Computed values

initially bare Al(111), after adsorbing 4.8 H per nm², 0.83 nm² cell by r2SCAN+rVV10 (remark: a rebuilt layer, which a real surface needn't reach; from a provisional projection) → baseline mean ICOHP per surviving Al–Al back bond, prior to modification, surface Al that goes on to bond 1 added H -1.95 eV, final-state average ICOHP of the unbroken back bonds to Al of surface Al atoms having 1 added H neighbours -1.81 eV